Within r2SCAN+rVV10//rev-vdW-DF2, a (311) slab of CoSi2 (space group Fm-3m, #225) (outer planes as cut: Si/Si/Co/Si at depths of 0.0/0.8/1.2/1.6 Å) (remark: not checked against measurements) is found to have a work function of 4.8 eV. In experiments on CoSi2 (Fm-3m), the work function is 4.4 eV (approximate mid-value of reported values). the gas-phase reaction CH3C(CH2)NC(CH3)NC(CH3)CH3 → CH3C(CH2)NCNC(CH3)CH3 + CH3 was studied in r2SCAN+rVV10//PBE0-D3(BJ) (remark: not checked against measurements), where its ΔH_rxn at 298 K equals 295.9 kJ mol⁻¹. the gas-phase dissociative electron attachment e⁻ + TaCl3(OMe) → TaCl3⁻ + OCH3 was studied in PBE0-D3(BJ)//ωB97X-D3(BJ) (remark: not checked against measurements; a ground state's spin is unsure), where its thermochemical onset at 0 K equals 3.01 eV. the reaction SiHI* → SiI* + H* on Si-terminated hexagonal MoSi2(10-11) was studied in r2SCAN+rVV10//rev-vdW-DF2 (remark: the same calculation in rev-vdW-DF2 missed its lab check; the surface itself rearranges; no saddle was found on the path), where its ΔE_max of the proposed path vs. adsorbed reactant equals 0.13 eV.